DFT results

Task: estimate the PBEsol result for SrZrNi4P4 (space group C2/m) (at 6 GPa).
Answer: near-Fermi-level density of states (DOS, window half-width ≈ 0.2 eV) 0.316 states/eV per atom

Q: What does EAM (force field) give for tetragonal Fe2Pt3Pd3 (space group P-4m2, tetragonal)?
A: The VRH shear modulus G is 71.47 GPa, the modulus of elasticity (Hill average) is 195.6 GPa, the elastic constant C11 is 307.9 GPa, the elastic constant C12 is 217.3 GPa, the elastic constant C13 is 217.7 GPa and the elastic constant C33 is 304.6 GPa.

Q: What does MACE-MPA-0 (machine-learned potential) give for rhombohedral Rh2Pt (space group R32, rhombohedral)?
A: The lowest ω_opt(Γ) (< 0 if imaginary) is 80.22 cm⁻¹.

Task: estimate the PBE+D3 result for orthorhombic Cd2MgZnS4 (space group P222_1, orthorhombic).
Answer: hole eff. mass (directional harmonic avg.) 0.438 m_0

Task: estimate the MACE-MPA-0 (machine-learned potential) result for rhombohedral BaHfS2 (space group R3m, rhombohedral).
Answer: formation energy from the elements -1.2 eV/atom

Q: What does PBE give for rhombohedral Mg6ZnO7 (space group R-3m, rhombohedral) ((0001)-plane biaxial strain: +2.4%)?
A: The electron effective mass m* is 0.39 m_0.

Q: What does PBEsol give for rhombohedral GaAlAsSb (space group R3m, rhombohedral) ((0001)-plane biaxial strain: +0.8%)?
A: The volume is 26 Å³/atom.

Task: estimate the PBEsol result for tetragonal Mn3Co3GaGe (space group P4mm, tetragonal) ([001] axis strained uniaxially by +1%).
Answer: volume 11 Å³/atom

Task: estimate the PBEsol result for rhombohedral Li2TaNbO6 (space group R3, rhombohedral) ((0001)-plane biaxial strain: -1.5%).
Answer: strain energy 5.684 meV/atom and half-trace of the in-plane stress tensor (compression negative) -5.132 GPa

Q: What does r2SCAN0 give for Y3InN4 (space group R-3m) (-0.8% uniaxial strain along [0001])?
A: The computed VBM–CBM gap is 2.9 eV.

Task: estimate the PBEsol result for GaB6As5Sb2 (space group R3m).
Answer: crystallographic density D_x 5.568 g/cc, mean NN distance 2.109 Å, lattice parameter a 3.553 Å, cell length c 61.61 Å and average B-site bond length (4 nearest neighbors) 2.153 Å

Task: estimate the PBEsol result for a freestanding sheet of ZrTe2.
Answer: lowest ω_opt(Γ) (< 0 if imaginary) 97.18 cm⁻¹